ordered Si₀.₅Sn₀.₅ (Pm-3m) | r²SCAN+rVV10 | N(E) within ~0.2 eV of EF 0.513 states/eV per atom | average vF 14.76 10⁵ m/s